{"compound": "ordered Sr₀.₅Ba₀.₅ZrO₃", "space_group": "P4/mmm", "system": "-0.75% axial strain in the [100] direction", "method": "rigid-ion Morse (force field)", "volume [Å3/atom]": 14.5}
{"compound": "InF₃", "space_group": "Pm3̄m", "system": "in the ScF₃ lattice", "method": "DFT (PBE)", "remark": "doubtful", "softest optical mode frequency at q = 0 (negative if unstable) [cm-1]": 37.40}